First-principles data

monoclinic CdZnCl4 (space group #12) by PBEsol+D3(BJ) → computed smallest direct gap 3.980 eV
zinc-blende ZnSe (space group F-43m), (110) surface, 7.9 Å film by DFT (PBE) (remark: doubtful: it includes the strain energy of another functional's geometry) → surface energy 0.3 J/m²; vs measured: surface energy = 0.6 J/m² ((110) face, fracture energy, fracture experiments)
trigonal PbSi5C6 (space group #156), Ga(Si) center (site 1 of 5), 1 in 15 by PBE+D3 → computed widest gap near the Fermi level 1.095 eV, computed gap between filled and empty levels 0.000 eV
tetragonal MoN(110) surface (space group #139), 4.0 Å film by PET-OMat-S (machine-learned potential) → surface energy 1.5 J/m²